Calculated properties

Crystal  System  Functional  Remark  Isotropic ⁵⁵Mn HFC a_iso [MHz]  Dipolar part T of the ⁵⁵Mn hyperfine interaction (A∥ = a_iso + 2T) [MHz]
hexagonal gallium(III) nitride  magnesium dopant on a gallium site complexed with a manganese dopant on a gallium site (Mg_Ga–Mn_Ga), charge -1, spin 2, about Cs symmetry, nucleus: Mn with 4 N at 1.89 to 2.02 Å, part of the defect and with the most spin  PBEsol on HSE06 geometries  transition-metal guests' couplings missed their lab check; the orbital term is left out, and may be large  -84.9  -17.7